r2SCAN predicts that HfTiNb4O8N4(130) surface (space group C2/m) has a γ_surf of 0.8 J m-2.

r2SCAN predicts that LiAl2PS2(010) surface (space group Cmc21) has a γ_surf of 0.3 J m-2.